In8Na2Pd [P4/mmm] / r2SCAN / average atomic basin volume of sodium from Bader analysis: 9.1 Å³ / average atomic basin volume of palladium from Bader analysis: 22.0 Å³ / average atomic basin volume of indium from Bader analysis: 28.1 Å³
CaSr2Zn [P4/mmm] / r2SCAN / average atomic basin volume of strontium from Bader analysis: 26.9 Å³ / average atomic basin volume of calcium from Bader analysis: 57.0 Å³ / average atomic basin volume of zinc from Bader analysis: 44.9 Å³
La3Mg3Pd2Pt [P-62m] / r2SCAN / average atomic basin volume of lanthanum from Bader analysis: 24.4 Å³ / average atomic basin volume of magnesium from Bader analysis: 8.9 Å³ / average atomic basin volume of palladium from Bader analysis: 35.2 Å³ / average atomic basin volume of platinum from Bader analysis: 44.5 Å³
Rb3MgCd2Cl9 [P-3m1] / r2SCAN+rVV10 / average atomic basin volume of rubidium from Bader analysis: 28.6 Å³ / average atomic basin volume of magnesium from Bader analysis: 5.4 Å³ / average atomic basin volume of cadmium from Bader analysis: 15.1 Å³ / average atomic basin volume of chlorine from Bader analysis: 30.9 Å³
GdNO4 [Aem2] / r2SCAN+rVV10 / average atomic basin volume of gadolinium from Bader analysis: 14.7 Å³ / average atomic basin volume of nitrogen from Bader analysis: 5.5 Å³ / average atomic basin volume of oxygen from Bader analysis: 13.4 Å³
MnPd14V [P4/mmm] / r2SCAN / average atomic basin volume of vanadium from Bader analysis: 9.9 Å³ / average atomic basin volume of manganese from Bader analysis: 10.5 Å³ / average atomic basin volume of palladium from Bader analysis: 15.4 Å³
CsRbFe2Br8 [P-1] / r2SCAN+U+rVV10 / average atomic basin volume of cesium from Bader analysis: 39.0 Å³ / average atomic basin volume of rubidium from Bader analysis: 29.6 Å³ / average atomic basin volume of iron from Bader analysis: 12.2 Å³ / average atomic basin volume of bromine from Bader analysis: 40.8 Å³
Cs3NaTe2 [Ibam] / r2SCAN+rVV10 / average atomic basin volume of cesium from Bader analysis: 43.0 Å³ / average atomic basin volume of sodium from Bader analysis: 11.2 Å³ / average atomic basin volume of tellurium from Bader analysis: 66.4 Å³
Se3Ta2 [C2/m] / r2SCAN / average atomic basin volume of tantalum from Bader analysis: 14.5 Å³ / average atomic basin volume of selenium from Bader analysis: 24.6 Å³
Cr2MoV [P4/mmm] / r2SCAN / average atomic basin volume of vanadium from Bader analysis: 11.1 Å³ / average atomic basin volume of molybdenum from Bader analysis: 16.7 Å³ / average atomic basin volume of chromium from Bader analysis: 12.6 Å³
CrRhTaTi [F-43m] / r2SCAN / average atomic basin volume of titanium from Bader analysis: 9.6 Å³ / average atomic basin volume of tantalum from Bader analysis: 15.1 Å³ / average atomic basin volume of chromium from Bader analysis: 13.9 Å³ / average atomic basin volume of rhodium from Bader analysis: 20.1 Å³
PtRhSi [F-43m] / r2SCAN / average atomic basin volume of rhodium from Bader analysis: 16.4 Å³ / average atomic basin volume of platinum from Bader analysis: 19.9 Å³ / average atomic basin volume of silicon from Bader analysis: 8.0 Å³
La2Ni6GaSi [C2/m] / r2SCAN / average atomic basin volume of lanthanum from Bader analysis: 21.7 Å³ / average atomic basin volume of nickel from Bader analysis: 14.9 Å³ / average atomic basin volume of gallium from Bader analysis: 16.9 Å³ / average atomic basin volume of silicon from Bader analysis: 15.6 Å³
Ca2Cu2Si3 [Cmcm] / r2SCAN / average atomic basin volume of calcium from Bader analysis: 13.0 Å³ / average atomic basin volume of copper from Bader analysis: 15.7 Å³ / average atomic basin volume of silicon from Bader analysis: 22.5 Å³
Ba6ClH2N3 [P-3m1] / r2SCAN+rVV10 / average atomic basin volume of barium from Bader analysis: 28.3 Å³ / average atomic basin volume of nitrogen from Bader analysis: 20.5 Å³ / average atomic basin volume of hydrogen from Bader analysis: 16.7 Å³ / average atomic basin volume of chlorine from Bader analysis: 32.5 Å³
Ag2F8Nb [C2/m] / r2SCAN+rVV10 / average atomic basin volume of silver from Bader analysis: 16.9 Å³ / average atomic basin volume of niobium from Bader analysis: 8.4 Å³ / average atomic basin volume of fluorine from Bader analysis: 14.3 Å³
GaGe4La4Ni2 [C2/m] / r2SCAN / average atomic basin volume of lanthanum from Bader analysis: 22.8 Å³ / average atomic basin volume of nickel from Bader analysis: 16.4 Å³ / average atomic basin volume of gallium from Bader analysis: 27.4 Å³ / average atomic basin volume of germanium from Bader analysis: 23.3 Å³
C13H14ClN5 [P-1] / r2SCAN+rVV10 / average atomic basin volume of carbon from Bader analysis: 9.0 Å³ / average atomic basin volume of hydrogen from Bader analysis: 5.8 Å³ / average atomic basin volume of nitrogen from Bader analysis: 12.9 Å³ / average atomic basin volume of chlorine from Bader analysis: 32.2 Å³
La6PdRh3 [P21/m] / r2SCAN / average atomic basin volume of lanthanum from Bader analysis: 26.8 Å³ / average atomic basin volume of rhodium from Bader analysis: 32.4 Å³ / average atomic basin volume of palladium from Bader analysis: 33.8 Å³
Ag7In2MgSn2 [I4/mmm] / r2SCAN / average atomic basin volume of magnesium from Bader analysis: 6.0 Å³ / average atomic basin volume of silver from Bader analysis: 20.9 Å³ / average atomic basin volume of indium from Bader analysis: 22.0 Å³ / average atomic basin volume of tin from Bader analysis: 26.1 Å³
NiTiZn [P-62m] / r2SCAN / average atomic basin volume of titanium from Bader analysis: 10.3 Å³ / average atomic basin volume of nickel from Bader analysis: 15.5 Å³ / average atomic basin volume of zinc from Bader analysis: 14.3 Å³
B3CrV [Cmcm] / r2SCAN / average atomic basin volume of vanadium from Bader analysis: 8.8 Å³ / average atomic basin volume of chromium from Bader analysis: 8.2 Å³ / average atomic basin volume of boron from Bader analysis: 8.0 Å³
Au4Ga2Zr [R-3m] / r2SCAN / average atomic basin volume of zirconium from Bader analysis: 13.9 Å³ / average atomic basin volume of gold from Bader analysis: 22.4 Å³ / average atomic basin volume of gallium from Bader analysis: 13.0 Å³
Nb2O11Sr6 [P1] / r2SCAN / average atomic basin volume of strontium from Bader analysis: 16.9 Å³ / average atomic basin volume of niobium from Bader analysis: 9.6 Å³ / average atomic basin volume of oxygen from Bader analysis: 15.6 Å³